Calculated properties

Calculations on a Zn interstitial in tetragonal ordered Ga0.5Al0.5Sb (P-4m2, No. 115) (ordered alloy) with r²SCAN+rVV10 (remark: this charge state isn't settled) yield a nearest-neighbor Zn-Sb distance (charge state +2) of 2.66 angstrom and a nearest-neighbor Zn-Al distance (charge state +1) of 2.64 angstrom.
Calculations on the etch step H2O2(g) → H2O (near the surface, with no covalent bond to it) + O (on the site's neighbour Si and a further Si), with the surface's Si-Si and P-Si parted (the first reaction of H2O2 near the Si-Si back bond of (*Si)2(*SiH)SiH; doped with P; P in place of a subsurface Si, two bonds from the site) on Si(100)-(2×1):H with one H per dimer atom (1.18 nm² slab model) with r²SCAN+rVV10 (remark: for very heavy doping, and the dopant's effect is uncertain by about 0.1 eV; its k-points omit Γ, so the gap may be too wide) yield a calculated post-reaction thin-slab bandgap (products adsorbed, surface states included) of 0.71 eV.
With rev-vdW-DF2, we obtain for the reaction TaCp(CO)3* → Ta(CO)3* + (Cp)* on N-terminated ε-TaN(10-11) a transition-state Ta–C bond length for the bond being broken of 3.01 angstrom, a magnitude of the TS imaginary frequency with the slab atoms held fixed of 47 cm-1, a q_ads(TS), net Bader charge of -1.70 e and a zero-point vibrational energy correction to the forward reaction barrier of -0.04 eV.
With r²SCAN ΔSCF on r²SCAN+rVV10 geometries, we obtain for a surface Hf atom (bonded to 6 O, and to O of the adsorbate; 1.1 Å below the adsorbate-free surface's top heavy atom) beside intact adsorbed H2O on clean monoclinic HfO2(001) surface (adsorbate coverage of 0.95 per nm²) (remark: its lab check passed, but had no case like this; the surface is metastable, as it has a lower form; at best metastable, as a reacted form is lower; less sure for a transition metal in a compound) a hafnium 4f7/2 core-electron binding energy shift (ΔCEBE) from the same level in the substrate of 0.14 eV, an initial-state term of ΔE_B(Hf 4f7/2) relative to the substrate line of -0.02 eV and a final-state contribution to the Hf 4f7/2 core-level shift relative to the substrate peak of 0.16 eV.
Calculations on gaseous [GaF3]2 (name: gallium trifluoride dimer) with G0W0@ωB97X-D3(BJ)//ωB97X-D3(BJ) (remark: not checked against measurements) yield a negative of the energy of occupied level 8 relative to vacuum, counted from the highest, degenerate levels grouped of 18.3 eV, a negative of the energy of occupied level 9 relative to vacuum, counted from the highest, degenerate levels grouped of 19.6 eV, a negative of the energy of occupied level 10 relative to vacuum, counted from the highest, degenerate levels grouped of 20.0 eV, a negative of the energy of occupied level 11 relative to vacuum, counted from the highest, degenerate levels grouped of 29.3 eV, a negative of the energy of occupied level 12 relative to vacuum, counted from the highest, degenerate levels grouped of 29.7 eV and a negative of the energy of occupied level 13 relative to vacuum, counted from the highest, degenerate levels grouped of 36.9 eV.
With rev-vdW-DF2, we obtain for H_Si in NiSi(010) (Ni/Si-terminated, site depth 5.0 Å) (axes b < a < c, H sits at the side of the vacancy, whose formation is included) (remark: this method missed its lab check on pure metals) a substitutional formation energy of H on the Si site relative to ½ H2(g) and bulk Si of 1.57 eV.
Calculations on a Sr dopant on an Al site in tetragonal ordered AlSb0.5As0.5 (P-4m2, No. 115) (ordered alloy) with DD-RSH-CAM yield a nearest-neighbor Sr-As distance (charge state +1) of 2.95 angstrom, an off-center displacement of Sr (charge state +1) of 0.69 angstrom, a nearest-neighbor Sr-As distance (charge state 0) of 2.87 angstrom, an off-center displacement of Sr (charge state 0) of 0.88 angstrom, a nearest-neighbor Sr-As distance (charge state -1) of 2.89 angstrom and an off-center displacement of Sr (charge state -1) of 0.66 angstrom.
With rev-vdW-DF2//r²SCAN+rVV10, we obtain for the reaction WCl5 → WCl4* + Cl* (dissociative adsorption) on pristine Ti(0001) surface (lateral cell area of 1.19 nm²) (remark: not checked against measurements; its electronic state is in doubt; r2SCAN+rVV10's magnetism here may be an artefact) a reaction energy with the separated reactants as the zero of energy, to the product of -8.61 eV and a reaction energy for the lowest-energy site found, from separated reactants to product of -9.74 eV.
Calculations on N(CH3)3 on the Al/Ru-terminated (110) surface of RuAl with rev-vdW-DF2 (remark: this method missed its lab check) yield an adsorption energy, with more negative values meaning stronger binding of -1.11 eV and a ΔE_f (vs. CH4(g), NH3(g), H2(g)) of 1.51 eV.
With DD-r²SCAN, we obtain for Sn on C's site next to a vacancy of C in C (Fd-3m) (net spin 2 μB at charge 0 and 1 μB at charge -1) (remark: such values missed their lab check) an E_rel (q = 0, from the q = -1 geometry) of 0.04 eV, a Huang–Rhys factor in charge state 0, starting from the geometry of charge state -1 of 0.42, an effective harmonic phonon energy of the q = 0 potential energy curve in the 0/-1 configuration coordinate diagram of 103 meV, an E_rel (q = -1, from the q = 0 geometry) of 0.04 eV, a Huang–Rhys factor in charge state -1, starting from the geometry of charge state 0 of 0.42 and an effective harmonic phonon energy of the q = -1 potential energy curve in the 0/-1 configuration coordinate diagram of 104 meV.
With r²SCAN+rVV10//rev-vdW-DF2, we obtain for the step Mo(C6H6)(CO)3* → Mo(cyclo[CCHCHCHCHCH])(CO)3* + H* on Mo(110) at a CO precoverage of 9.1 × 10¹⁴ cm⁻² (lateral cell area: 1.75 nm²) (remark: the same calculation in rev-vdW-DF2 missed its lab check on clean surfaces' barriers; the barrier may be too high, as the path starts above the reactants' lowest state) an E_a from the adsorbed reactant of 2.95 eV.
Calculations on an added Cl atom (bonded to 1 Hf at 2.47 Å and 1 Zr at 2.52 Å with an angle of 103°; 0.1 Å into the amorphous SiO2 from the interface) at an O vacancy with added Cl (charge -1; 0.1 Å into the amorphous SiO2 from the interface) in a stack of Hf0.5Zr0.5O2 (orthorhombic, (100) orientation) on SiO2 (amorphous) with HSE06 (remark: one small model of the interface; the alloy is an ordered stand-in; includes a wider rearrangement of the stack; atoms move off their sites) yield a q_IAO(Cl) in the ground state of -0.26 e.